Computed values

At the ωB97M-V//ωB97X-D3(BJ) level, gaseous ZnMe(SiCl3) (name: methyl(trichlorosilyl)zinc) (remark: not checked against measurements) shows an IE_v of 9.53 eV, an IE_ad of 8.98 eV, an adiabatic electron affinity (AEA) of 0.67 eV and a vertical detachment energy of the anion of 1.59 eV.

According to PBE0-D3(BJ)//ωB97X-D3(BJ), gaseous SiH3(iBu) (name: isobutylsilane) (remark: not checked against measurements) has an IE_v of 10.30 eV and an IE_ad of 9.33 eV.

At the PBE0-D3(BJ)//ωB97X-D3(BJ) level, gaseous SnHF2 (name: difluorohydridotin) (remark: not checked against measurements) shows an IE_v of 10.01 eV, an IE_ad of 8.96 eV, a vertical electron affinity of 2.37 eV, an adiabatic electron affinity (AEA) of 2.92 eV and a vertical detachment energy of the anion of 3.25 eV.

According to CCSD(T)//ωB97X-D3(BJ), gaseous CH3CHF (name: 1-fluoroethyl radical) (remark: not checked against measurements) has an IE_v of 8.55 eV and a vertical detachment energy of the anion of 0.87 eV.

At the PBE0-D3(BJ)//ωB97X-D3(BJ) level, gaseous Rh(hfac)(CO) (name: carbonyl(hexafluoroacetylacetonato)rhodium) (remark: not checked against measurements) shows an IE_v of 8.53 eV, an IE_ad of 8.36 eV, a vertical electron affinity of 1.97 eV, an adiabatic electron affinity (AEA) of 2.35 eV and a vertical detachment energy of the anion of 2.88 eV.

At the ωB97M-V//ωB97X-D3(BJ) level, gaseous NbF5(C2H4) (name: (ethylene)pentafluoroniobium) (remark: not checked against measurements) shows an IE_v of 11.71 eV, a vertical electron affinity of 1.12 eV, an adiabatic electron affinity (AEA) of 2.06 eV and a vertical detachment energy of the anion of 2.94 eV.

At the r2SCAN-D4//ωB97X-D3(BJ) level, gaseous Sn(NHMe)4 (name: tetrakis(methylamido)tin) (remark: not checked against measurements) shows an IE_v of 7.30 eV, an IE_ad of 7.27 eV, an adiabatic electron affinity (AEA) of 0.39 eV and a vertical detachment energy of the anion of 1.42 eV.

At the PBE0-D3(BJ)//ωB97X-D3(BJ) level, gaseous SiBr(OMe)3 (name: bromotrimethoxysilane) (remark: not checked against measurements) shows an IE_v of 10.07 eV and an IE_ad of 9.62 eV.

According to B2GP-PLYP-D3(BJ)//ωB97X-D3(BJ), gaseous AsFCl (name: chlorofluoroarsenic) (remark: not checked against measurements) has an IE_v of 8.92 eV, an IE_ad of 8.79 eV, a vertical electron affinity of 1.17 eV, an adiabatic electron affinity (AEA) of 1.41 eV and a vertical detachment energy of the anion of 1.56 eV.

At the r2SCAN-D4//ωB97X-D3(BJ) level, gaseous FeCp(CO)2 (name: dicarbonyl(cyclopentadienyl)iron) (remark: not checked against measurements) shows an IE_v of 7.64 eV.

According to PBE0-D3(BJ)//ωB97X-D3(BJ), gaseous LaOBr (name: bromooxolanthanum) (remark: not checked against measurements) has an IE_v of 8.85 eV, an IE_ad of 8.85 eV, a vertical electron affinity of 1.04 eV, an adiabatic electron affinity (AEA) of 1.06 eV and a vertical detachment energy of the anion of 1.15 eV.

According to PBE0-D3(BJ)//ωB97X-D3(BJ), gaseous SiMe3(dmp) (name: (3-dimethylaminopropyl)trimethylsilane) (remark: not checked against measurements) has an IE_v of 8.00 eV and an adiabatic IE with rearrangement upon ionization of 7.18 eV.

At the B2GP-PLYP-D3(BJ)//ωB97X-D3(BJ) level, gaseous ZrI2 (name: zirconium diiodide) shows an IE_v of 7.27 eV.

According to r2SCAN-D4//ωB97X-D3(BJ), gaseous InMe(OtBu) (name: (tert-butoxo)(methyl)indium) (remark: not checked against measurements) has an IE_v of 7.19 eV, an IE_ad of 6.36 eV, a vertical electron affinity of 1.22 eV, an adiabatic electron affinity (AEA) of 1.65 eV and a vertical detachment energy of the anion of 1.79 eV.

At the PBE0-D3(BJ)//ωB97X-D3(BJ) level, gaseous ZnMe(NC4H8) (name: methyl(pyrrolidino)zinc) (remark: not checked against measurements) shows an IE_v of 7.30 eV and an IE_ad of 6.89 eV.

At the r2SCAN-D4//ωB97X-D3(BJ) level, gaseous SiF2(OSiMe3) (name: difluoro(trimethylsiloxo)silicon) (remark: not checked against measurements) shows an IE_v of 9.04 eV, an adiabatic IE with rearrangement upon ionization of 6.03 eV, a vertical electron affinity of 0.92 eV, an adiabatic electron affinity (AEA) of 1.84 eV and a vertical detachment energy of the anion of 2.83 eV.